{"compound": "the gas-phase ion-pair formation e⁻ + PF2Cl → PFCl⁺ + F⁻ + e⁻", "method": "PBE0-D3(BJ)//ωB97X-D3(BJ)", "remark": "not checked against measurements", "reaction threshold energy from thermochemistry at 0 K [eV]": 10.73}
{"compound": "gas-phase ion-pair formation e⁻ + Me2O → OCH3⁺ (rearranged) + CH3⁻ + e⁻", "system": "parent molecule: dimethyl ether", "method": "ωB97M-V//ωB97X-D3(BJ)", "remark": "not checked against measurements", "reaction threshold energy from thermochemistry at 0 K [eV]": 10.61}
{"compound": "the gas-phase ion-pair formation e⁻ + CH2FCN → CH2FC⁻ (as loosely held pieces) + N⁺ + e⁻", "system": "parent molecule: fluoroacetonitrile", "method": "r2SCAN-D4//ωB97X-D3(BJ)", "remark": "not checked against measurements", "reaction threshold energy from thermochemistry at 0 K [eV]": 19.07}
{"compound": "gas-phase dissociative ionization e⁻ + Si(iBu)F2 → SiF2 + iBu⁺ (rearranged) + 2 e⁻", "method": "B2GP-PLYP-D3(BJ)//ωB97X-D3(BJ)", "remark": "not checked against measurements", "reaction threshold energy from thermochemistry at 0 K [eV]": 8.13}
{"compound": "gas-phase ion-pair formation e⁻ + HfCl2(NMe2)2 → HfCl(NMe2)2⁺ + Cl⁻ + e⁻", "method": "ωB97M-V//ωB97X-D3(BJ)", "remark": "not checked against measurements", "reaction threshold energy from thermochemistry at 0 K [eV]": 7.91}
{"compound": "gas-phase dissociative electron attachment e⁻ + MeNHNH2 → CH3NHNH⁻ + H", "system": "parent molecule: methylhydrazine", "method": "PBE0-D3(BJ)//ωB97X-D3(BJ)", "remark": "not checked against measurements", "reaction threshold energy from thermochemistry at 0 K [eV]": 3.55}
{"compound": "the gas-phase ion-pair formation e⁻ + triaz → (CH3)2CHNN⁻ (as loosely held pieces) + NiPr⁺ (rearranged) + e⁻", "system": "parent molecule: the neutral radical of the 1,3-diisopropyltriazenido ligand", "method": "ωB97M-V//ωB97X-D3(BJ)", "remark": "not checked against measurements", "reaction threshold energy from thermochemistry at 0 K [eV]": 7.43}
{"compound": "gas-phase dissociative electron attachment e⁻ + Li(Me-amd) → Li⁻ + Me-amd", "system": "Me-amd: N,N'-dimethylacetamidinato", "method": "r2SCAN-D4//ωB97X-D3(BJ)", "remark": "not checked against measurements", "reaction threshold energy from thermochemistry at 0 K [eV]": 3.09}
{"compound": "fragmentation of an isolated SiF3(OH) molecule into SiF3⁻ and OH upon electron attachment", "method": "CCSD(T)//ωB97X-D3(BJ)", "remark": "not checked against measurements", "reaction threshold energy from thermochemistry at 0 K [eV]": 3.62}
{"compound": "gas-phase dissociative electron attachment e⁻ + Hf(CF3)(OMe)3 → Hf(OMe)3 + CF3⁻", "method": "r2SCAN-D4//ωB97X-D3(BJ)", "remark": "not checked against measurements", "reaction threshold energy from thermochemistry at 0 K [eV]": 1.78}
{"compound": "Cl atom elimination from WCl5(OH2) upon gas-phase electron capture to leave the WCl4(OH2)⁻ anion", "method": "ωB97M-V//ωB97X-D3(BJ)", "remark": "not checked against measurements; far from the other functionals", "reaction threshold energy from thermochemistry at 0 K [eV]": 0.26}
{"compound": "Br⁻ production by DEA to gas-phase CuClBr with CuCl as the neutral fragment", "method": "PBE0-D3(BJ)//ωB97X-D3(BJ)", "remark": "not checked against measurements; the double hybrid and the other functionals disagree", "reaction threshold energy from thermochemistry at 0 K [eV]": -0.93}